According to HSE06, Sr<sub>2</sub>CaReO<sub>6</sub> (P2<sub>1</sub>/c) has a calculated band gap of 0.98 eV.